Computed values

With r²SCAN, we obtain for AgCl5Cs2FTl in I4mm, no. 107 a highest zone-centre vibration of the computed cell of 336.9 cm⁻¹.

Calculations on CdPbGe2P4 in I-4 with PET-OMAD-S (machine-learned potential) yield a highest zone-centre vibration of the computed cell of 359.8 cm⁻¹.